Ir₄P₄Te₃S (space group R3, no. 146)
functional: HSE06
remark: without LO-TO splitting
highest zone-center phonon frequency: 417 cm⁻¹

VCoGe (space group F-43m)
functional: PBEsol
remark: without LO-TO splitting
highest zone-center phonon frequency: 302 cm⁻¹

In₂Al₅As₄Bi₃ (space group R3m, no. 160), -0.8% [11̄00] uniaxial strain
functional: r2SCAN
remark: without LO-TO splitting
highest zone-center phonon frequency: 363 cm⁻¹

LaPd4In2 (space group I4/mmm)
functional: PBEsol
remark: without LO-TO splitting
highest zone-center phonon frequency: 228 cm⁻¹

BeNa₂I₃Br (space group Cm, no. 8), with the lattice vectors of BeAg₂I₃Br
functional: PBEsol
remark: without LO-TO splitting
highest zone-center phonon frequency: 502 cm⁻¹

InAl₂PAs₂ (space group Imm2, no. 44), pressurized to 2 GPa
functional: r2SCAN
remark: without LO-TO splitting
highest zone-center phonon frequency: 446 cm⁻¹

HfNi3 (space group Pm-3m), on the lattice of HfIr3
functional: optB88-vdW
remark: without LO-TO splitting
highest zone-center phonon frequency: 122 cm⁻¹

KRbO (space group P4/nmm)
functional: PBEsol
remark: without LO-TO splitting
highest zone-center phonon frequency: 343 cm⁻¹

Be₂F₃I (space group Cm, no. 8)
functional: rVV10
remark: without LO-TO splitting
highest zone-center phonon frequency: 989 cm⁻¹

Cd₂SnGeAs₄ (space group I4̄, no. 82)
functional: PBEsol
remark: without LO-TO splitting
highest zone-center phonon frequency: 249 cm⁻¹

Ti₄V (space group I4/m, no. 87)
functional: SevenNet-l3i5 (machine-learned potential)
remark: without LO-TO splitting
highest zone-center phonon frequency: 191 cm⁻¹

MgBeGe₂Sb₄ (space group I4̄, no. 82)
functional: MACE-MPA-0 (machine-learned potential)
remark: without LO-TO splitting
highest zone-center phonon frequency: 423 cm⁻¹

GaAl₆Sb₇ (space group R3m, no. 160)
functional: PBEsol
remark: without LO-TO splitting
highest zone-center phonon frequency: 327 cm⁻¹

In₂Al₂N₃Sb (space group C2, no. 5)
functional: PET-OMAD-S (machine-learned potential)
remark: without LO-TO splitting
highest zone-center phonon frequency: 647 cm⁻¹

In₂BP₃ (space group I4̄m2, no. 119)
functional: r2SCAN
remark: without LO-TO splitting
highest zone-center phonon frequency: 614 cm⁻¹

TaNbPd₃ (space group Cmcm, no. 63)
functional: PBEsol
remark: without LO-TO splitting
highest zone-center phonon frequency: 233 cm⁻¹

Hg₂SnSiP₄ (space group I4̄, no. 82)
functional: r2SCAN
remark: without LO-TO splitting
highest zone-center phonon frequency: 450 cm⁻¹

Hg₂STe (space group P4̄m2, no. 115), (001)-plane biaxial strain: +1%
functional: PBEsol
remark: without LO-TO splitting
highest zone-center phonon frequency: 209 cm⁻¹

Sn₃Si₇ (space group I4̄m2, no. 119), +3% [110] uniaxial strain
functional: r2SCAN
remark: without LO-TO splitting
highest zone-center phonon frequency: 454 cm⁻¹

InGa₂As₃ (space group Cmc2₁, no. 36)
functional: PBEsol
remark: without LO-TO splitting
highest zone-center phonon frequency: 261 cm⁻¹

PSI (space group C2/m, no. 12)
functional: HSE06+D3(BJ)
remark: without LO-TO splitting
highest zone-center phonon frequency: 502 cm⁻¹

L12 Fe3Ga (space group Pm-3m), +1% biaxial strain in the (001) plane
functional: PET-OMat-S (machine-learned potential)
remark: without LO-TO splitting
highest zone-center phonon frequency: 276 cm⁻¹

Ca2Ge3O8 (space group C2/m)
functional: r2SCAN
remark: without LO-TO splitting
highest zone-center phonon frequency: 710 cm⁻¹

NaZnSH (space group R3̄m, no. 166)
functional: r2SCAN
remark: without LO-TO splitting
highest zone-center phonon frequency: 1667 cm⁻¹